Q: What does DFT-r2SCAN give for Pt2Al3 (P-3m1)?
A: The mean density of states in a window of roughly ±0.4 eV centred on EF is 0.172 states/eV per atom.

Task: estimate the DFT-HSE06 result for a K_Nb center in Nb₃S₄ (P6₃/m) (substituted fraction x = 1/12).
Answer: substitutional energy 2.97 eV

Task: estimate the HISS result for the (001) surface plane of Zr₅Te₄ (I4/m) (3.8 Å thick film) (remark: doubtful: the gap is so narrow that the bands may be crossed or inverted).
Answer: calculated energy band gap 0.12 eV

Q: What does DFT-PBEsol give for the (110) surface plane of RuPt (P4/mmm) (11.4 Å thick film)?
A: The mean density of states in a window of roughly ±0.2 eV centred on EF is 1.416 states/eV per atom.

Task: estimate the PET-OMat-S (machine-learned potential) result for a neutral Y_Ni center in YNi₂GeP (I4mm) (relative to the pure elements, supercell of 25 atoms).
Answer: formation energy 2.38 eV

Q: What does MACE-MPA-0 (machine-learned potential) give for ScTiNi₅Pd (P4/mmm)?
A: The E_mix (ref. ScTiPd₆ and ScTiNi₆, both P4/mmm) is 48.27 meV/atom.

Q: What does DFT (LDA) give for Rb2TiBr2Cl4 (I4/mmm)?
A: The cell volume per atom is 25.8 Å³ per atom.

Task: estimate the DFT-PBEsol result for the (11-20) surface plane of Eu₂H₃Br (P-3m1) (5.9 Å thick film).
Answer: ionization potential (IP) 2.02 eV

Task: estimate the DFT-r2SCAN result for SbTe₅ (P2/m).
Answer: mean density of states in a window of roughly ±0.4 eV centred on EF 0.409 states/eV per atom

Q: What does DFT-r2SCAN give for ScHfIr₂ (P4/mmm)?
A: The cell parameter a is 3.131 Å and the lattice parameter c is 6.952 Å.

Task: estimate the DD-r2SCANH result for a neutral V_Sb center in tetragonal Na₃SbS₄ (periodic cell with 32 atoms).
Answer: calculated widest gap in the density of states around EF 2.102 eV, calculated E_LUMO − E_HOMO 2.102 eV, total magnetization of the cell 3 Bohr magnetons and largest on-site spin moment 0.518 Bohr magnetons

Q: What does r2SCAN+D3(BJ)+SOC give for AcFBrI (R3m)?
A: The electron effective mass m* is 0.70 m_e.